Computed values

Within transition-state theory on optB88-vdW//r²SCAN+rVV10, the reaction [C6H5N]H* + MoOF4 → [C6H5N]MoOF3* + HF at a full inhibitor layer of aniline (bound by aniline → C6H6N* + ½ H2; 2.6 per nm²) on clean (110) facet of Mo (1.54 nm² cell, gas at 10 Pa) (remark: not checked against measurements; each molecule is taken to wait as the bound ion; its electronic state is in doubt; the adsorbed precursor is ionized, so this holds only at about one per cell; with estimated vibrations) is found to have a Arrhenius activation energy of the reaction from the adsorbed state (400 °C) of 1.94 eV and a log10 of the rate constant of the reaction from the adsorbed state in s⁻¹ (400 °C) of -2.6.
Within r2SCAN, a Zn atom (bonded to 5 O; 3.10 Å from the defect) at an O vacancy (charge +2; the missing O was bonded to 1 In, 1 Ga and 1 Zn; nearest metals Zn at 2.4 Å, In at 2.5 Å, Ga at 2.8 Å, Zn at 3.1 Å and Zn at 3.3 Å) in amorphous In-Ga-Zn oxide (In:Ga:Zn = 1:3:2) (remark: such values missed their lab check; a learned potential made the glass) is found to have a quadrupole coupling C_Q of ⁶⁷Zn of 23.7 MHz and a field-gradient asymmetry η of 0.51.
the polar dissociation of an isolated IrOCl2 molecule to IrCl2⁺ and O⁻ by electron impact was studied in ωB97M-V//ωB97X-D3(BJ) (remark: not checked against measurements), where its thermochemical threshold energy at 0 K equals 12.60 eV.
Within LDA, tetragonal (P42/nmc) Hf0.5Zr0.5O2 co-doped with Y on 6.25% and Ga on 6.25% of the cation sites, with compensating vacancies on 3.12% of the O sites (stress-free, one quasi-random Hf14Zr14Y2Ga2O62 cell) (remark: the same calculation in r2SCAN+rVV10 missed its lab check; the cell is held, and may deform if free) is found to have a mean static permittivity (at fixed strain) of 31.8, a lowest principal static permittivity (at fixed strain) of 22.6, a middle principal static permittivity (at fixed strain) of 34.0 and a highest principal static permittivity (at fixed strain) of 38.9.